{"formula": "Ga2TeSe", "sg": "R3m", "case": "under 8 GPa pressure", "xc": "PBE+D3(BJ)", "remark": "without LO-TO splitting", "highest optical phonon frequency at Γ [cm-1]": 330}
{"formula": "Mo5Ti3N8", "sg": "Pmm2", "case": "+3% axial strain along [001] at fixed cross-section", "xc": "DFT (r2SCAN)", "calculated energy band gap [eV]": 0.0}
{"formula": "fluorite-type silica", "xc": "DFT (PBE)", "remark": "doubtful: it includes the strain energy of another functional's geometry", "E − E(P212121) [meV per atom]": 1284}
{"formula": "AlGa2InSb4", "sg": "Pmm2", "case": "under 4 GPa pressure", "xc": "DFT (r2SCAN)", "volume per atom [Å3/atom]": 29}
{"formula": "SnZrPb2Se6", "sg": "Cm", "xc": "mBJ", "me* [m₀]": 0.71}
{"formula": "Na2ZnTe2", "sg": "P21/c", "xc": "DFT (LDA)", "formation energy per atom [eV/atom]": -0.7}
{"formula": "Al2B2N3As", "sg": "R3m", "case": "under 3 GPa pressure", "xc": "PBE+D3(BJ)", "ΔV/V [%]": -2.647}
{"formula": "Zn7CdTe8", "sg": "R3m", "xc": "PBE+D4", "calculated energy band gap [eV]": 0.9}